Calculated properties

OH-terminated amorphous SiO2 (4.1 OH nm⁻²), reaction O-[C6H15Si]* + HfCp(NMe2)3 → O-Hf(C5H5)(NMe2)2* + [C6H15Si]NMe2 (HfCp(NMe2)3 = (cyclopentadienyl)tris(dimethylamido)hafnium) at a full inhibitor layer of butyl(dimethylamino)dimethylsilane (bound by SiMe2(nBu)(NMe2) + H* → SiC6H15* + C2H7N; 2.1 per nm²), 1.45 nm² supercell | HSE06-D3(BJ)//r2SCAN+rVV10 (remark: not checked against measurements; one patch of a glass that a learned potential made; the separated products may be too high; the slab has a lower form) | energy of the separated products relative to the separated reactants -0.05 eV
elementary step Ru(C2H5)Cl(CO)3* + * → Ru(C2H4)Cl(CO)3* + H* on Ru(0001) | rev-vdW-DF2 (remark: this method puts whole depositions too far uphill; a ligand is bound by another atom than usual) | ΔE of reaction with adsorbates at infinite separation -0.64 eV
reaction Ru(OH)* + H* → Ru* + H2O* on Ru/Si-terminated CsCl-type RuSi(110) | rev-vdW-DF2 (remark: this method puts whole depositions too far uphill) | ΔE of reaction with adsorbates at infinite separation 0.59 eV
SiCl2F* → SiCl2* + F* on the Si-terminated C54-TiSi2(111) surface | r2SCAN+rVV10//rev-vdW-DF2 (remark: not checked against measurements) | ΔE of reaction with adsorbates at infinite separation 0.39 eV
CHNH* → CH* + NH* step on the Al-terminated (110) facet of γ-TiAl | rev-vdW-DF2 (remark: not checked against measurements) | ΔE of reaction with adsorbates at infinite separation -1.31 eV
otherwise H-covered Si(001)-2×1, reaction GeH3* + H* → GeH2* + H2(g) (elimination from an adsorbed fragment; the group's H leaves with the other site's H) at the two atoms of one dimer (Ge-GeH3 and Ge-H), 2.36 nm² cell | rev-vdW-DF2//r2SCAN+rVV10 (remark: not checked against measurements; the path's product lies well above the lowest) | ΔE_rxn (separated products) 1.79 eV | ΔEr to the adsorbed product state, prior to desorption 1.74 eV | product desorption energy 0.05 eV
CNH2* dissociation to CNH* and H* on the Mo/N termination of β-Mo2N(001) | rev-vdW-DF2 (remark: not checked against measurements; the program warned about an electronic state) | ΔE of reaction with adsorbates at infinite separation 0.00 eV
elementary step CH2C(C)OH* + * → CHC(C)OH* + H* on Cu(111) | r2SCAN+rVV10//rev-vdW-DF2 (remark: not checked against measurements) | ΔE of reaction with adsorbates at infinite separation 0.39 eV
elementary step SiHF3* + * → SiF3* + H* on Rh(211) | optB88-vdW//rev-vdW-DF2 (remark: not checked against measurements) | ΔE of reaction with adsorbates at infinite separation -1.38 eV
amorphous Si3N4 with surface densities of 4.3 NH2 and 4.3 NH per nm², reaction [C2H3O2]* + Hf(NMe2)4 → NMe2* + [C2H3O2]Hf(NMe2)3 (Hf(NMe2)4 = tetrakis(dimethylamido)hafnium) at a full inhibitor layer of acetic acid (bound by AcOH + NH2* → C2H3O2* + NH3; 4.3 per nm²), less one molecule per cell,, 1.16 nm² supercell | HSE06-D3(BJ)//r2SCAN+rVV10 (remark: not checked against measurements; its edge-sharing tetrahedra may be unusually reactive; one patch of a glass that a learned potential made; the separated products may be too high; the slab has a lower form) | energy of the separated products relative to the separated reactants -0.89 eV
decomposition of the BO adsorbate to B and O adatoms on mixed Al/Ni-terminated NiAl(110) | r2SCAN+rVV10//rev-vdW-DF2 (remark: not checked against measurements) | ΔE of reaction with adsorbates at infinite separation 0.60 eV
TiN(111) capped by 1 ML O in the next-layer N positions, with one in three O bearing H, reaction O-H* + Hf(NO3)4 → O-Hf(NO3)3* + HNO3, 0.93 nm² supercell | rev-vdW-DF2//r2SCAN+rVV10 (remark: not checked against measurements; the gaseous product is hardly bound there) | final-state energy with products adsorbed, relative to reactants at infinite separation -0.44 eV
cyclo[CH(SiH3)CHCHCHCH]* ⟶ (Cp)* + SiH3* on CoSi2(111) with Si termination | optB88-vdW//rev-vdW-DF2 (remark: not checked against measurements) | ΔE of reaction with adsorbates at infinite separation -0.50 eV
the reaction cyclo[CCHCHCHCH]* → cyclo[CCCHCHCH]* + H* on Al/Sc-terminated Al3Sc(111) | r2SCAN+rVV10//rev-vdW-DF2 (remark: not checked against measurements) | ΔE of reaction with adsorbates at infinite separation -0.16 eV
amorphous Si2N2O with 1.7 NH2, 3.4 OH and 3.4 NH per nm², reaction O-H* + B2H6 → O-BH2* + BH3* + H2 (with further changes of bonds), 1.18 nm² cell | rev-vdW-DF2//r2SCAN+rVV10 (remark: not checked against measurements; its edge-sharing tetrahedra may be unusually reactive; one patch of a glass that a learned potential made; other bonds change too; the gaseous product is hardly bound there; the slab has a lower form) | final-state energy with products adsorbed, relative to reactants at infinite separation -0.20 eV
OH-terminated amorphous HfO2 (6.7 OH nm⁻²), reaction O-H* + Hf(OtBu)4 → O-Hf(OtBu)3* + tBuOH (Hf(OtBu)4 = tetrakis(tert-butoxo)hafnium) at a full inhibitor layer of butylphosphonic acid (bound by BuPO3H2 + OH* → PC4H10O3* + H2O; 3.3 per nm²), less one molecule per cell,, 1.19 nm² supercell | rev-vdW-DF2//r2SCAN+rVV10 (remark: not checked against measurements; a surface atom is drawn up, over an unknown barrier; one patch of a glass that a learned potential made) | final-state energy with products adsorbed, relative to reactants at infinite separation -0.59 eV